Simulation summary

Within GGA-PBEsol, NbAs (I41md) (at 2.5 GPa) is found to have a relative volume change of -1.362 %.

alpha-titanium (at 4.5 GPa) was studied in GGA-PBEsol, where its relative volume change equals -3.476 %.